First-principles data

At the DFT-r2SCAN level, the Σ9 (771)/(-5-57)[1-10] asymmetric tilt grain boundary in fcc Ir shows a shortest Ir-Ir contact of 2.43 Å.